DFT results

r2SCAN ΔSCF on r2SCAN+rVV10 geometries predicts that a surface Al atom (bonded to 3 O and F, and to F of the adsorbate; 3.2 Å below the adsorbate-free surface's top heavy atom) beside reacted XeF2 (split into Xe (with no bond to the surface) and 2 × F (on Al)) on amorphous Al2O3 with 7.2 F atoms/nm² (coverage 0.90 per nm²) (remark: its lab check passed, but had no case like this; one small patch, and a learned potential made the glass; the surface is metastable, as it has a lower form; its calibration, in a metal, may not carry over; other products may be lower) has a core-level Al 2p3/2 binding energy (from the vacuum level of the adsorbate-free surface, calibrated to one measured line) of 82.21 eV.

RPBE ΔSCF on r2SCAN+rVV10 geometries predicts that a surface Al atom (bonded to 9 Al, and to Ti of the adsorbate; level with the adsorbate-free surface's top heavy atom; one of 2 alike) beside intact adsorbed TiCl4 on pristine aluminum (111) substrate (coverage 0.91 per nm²) (remark: its lab check passed, but had no case like this) has a core-level Al 2p3/2 binding energy (from the Fermi level, calibrated to one measured line) of 72.52 eV and a core-level Al 2p3/2 binding-energy shift (relative to the substrate's own line) of -0.12 eV.

PBEsol ΔSCF on r2SCAN+rVV10 geometries predicts that an Al atom (in C2H6Al; bonded to 2 C, and to 2 O of the surface) of reacted AlMe3 (split into C2H6Al (on Hf and O) and CH3 (on Hf)) on clean m-HfO2(001) (coverage 0.95 per nm²) (remark: its lab check passed, but had no case like this; the surface is metastable, as it has a lower form; its calibration, in a metal, may not carry over; other products may be lower) has a core-level Al 2p3/2 binding energy (from the vacuum level of the adsorbate-free surface, calibrated to one measured line) of 78.73 eV.

HSE06 ΔSCF on r2SCAN+rVV10 geometries predicts that an Al atom (in AlCl; bonded to Cl, and to 3 O of the surface) of the adsorbed product of the step O-H* + O-AlMeCl* → (O)2AlCl* + CH4 (earlier: AlMe2Cl monomer binds at O-H and loses Me as CH4) on OH-terminated amorphous SiO2 (4.1 OH nm⁻²) (coverage 0.69 per nm²) (remark: its lab check passed, but had no case like this; one small patch, and a learned potential made the glass; the surface is metastable, as it has a lower form; its calibration, in a metal, may not carry over; the product may have lower forms) has a core-level Al 2p3/2 binding energy (from the vacuum level of the adsorbate-free surface, calibrated to one measured line) of 80.94 eV.

PBEsol ΔSCF on r2SCAN+rVV10 geometries gives an Al atom (bonded to O and 2 C, and to 2 Ru of the surface) of intact adsorbed AlMe2(OiPr) on RuAl(110) (clean surface) (coverage 1.00 per nm²) (remark: its lab check passed, but had no case like this; its calibration, in a metal, may not carry over; at best metastable, as a reacted form is lower) a core-level Al 2p3/2 binding energy (from the Fermi level, calibrated to one measured line) of 72.67 eV.

r2SCAN ΔSCF on r2SCAN+rVV10 geometries gives a surface Al atom (bonded to 6 Ni and 4 Al, and to B of the adsorbate; 0.1 Å above the adsorbate-free surface's top heavy atom) beside intact adsorbed BH3 on NiAl(110) (clean surface) (coverage 1.08 per nm²) (remark: its lab check passed, but had no case like this; its calibration, in a metal, may not carry over) a core-level Al 2p3/2 binding energy (from the Fermi level, calibrated to one measured line) of 72.62 eV.

PBEsol ΔSCF on r2SCAN+rVV10 geometries predicts that a surface Al atom (bonded to 3 N and F; 1.9 Å below the adsorbate-free surface's top heavy atom; one of 2 alike) beside reacted SiCl4 (split into Cl3Si (on F) and Cl (on Al)) on AlN (0001) face with adsorbed fluorine (F/top-layer Al atomic ratio = 0.75) (coverage 1.00 per nm²) (remark: its lab check passed, but had no case like this; the slab has an unscreened polarization field; the slab's own field lowers the top's lines by roughly 0.55 eV against the substrate's; its calibration, in a metal, may not carry over; other products may be lower) has a core-level Al 2p3/2 binding energy (from the vacuum level of the adsorbate-free surface, calibrated to one measured line) of 80.59 eV.